Simulation summary

crystal	space group	system	functional	result
tetragonal Co2Fe(1 0 1) surface	I4/mcm	5.1 Å thick film	TASK	near-Fermi-level density of states (DOS, window half-width ≈ 0.2 eV) 0.766 states/eV per atom; spin polarization ratio near the Fermi energy -66.97 %; maximum spin magnetic moment on a single atom 3.210 Bohr magnetons
trigonal MoVSn2S8	P3m1	point defect Te_S (site 2 of 8), substituted fraction x = 1/32	rVV10	near-Fermi-level density of states (DOS, window half-width ≈ 0.4 eV) 0.322 states/eV per atom; total spin magnetic moment of the cell 3.904 Bohr magnetons; maximum spin magnetic moment on a single atom 0.992 Bohr magnetons